DFT results

Formula	Symmetry	System	Theory	Remark	Mean electron mass [m_e]
CsKMg2BiSb	Aem2, no. 39	-	DFT (r2SCAN)	-	0.14
C6H6IP	P21/m, no. 11	-2.4% uniaxial strain along [010]	optB88-vdW	-	1.17
CoIn2TiO6	R3, no. 146	+0.75% biaxial strain in the (0001) plane	DFT (PBEsol)	doubtful: the gap is so narrow that the bands may be inverted	2.03
Y3Al3In2N8	P2/m, no. 10	-	LAK	-	0.77
HfTa2WO10	P4, no. 75	at 10 GPa	DFT (PBEsol)	-	2.56
PbAg2GeO4	I222, no. 23	at 4 GPa	SCAN	-	0.71
PbSrBiSbO6	F-43m, no. 216	-	AM05	-	0.31
CsMg3ZnPAs2	Pmm2, no. 25	-1.5% biaxial strain in the (010) plane, other dimensions held	hybrid DFT (HSE06)	-	0.32